Computed values

We ran PET-OMat-S (machine-learned potential) on PbSn₄S₅ [I4/mmm, No. 139] and found that its average volume per atom is 25 Å³/atom.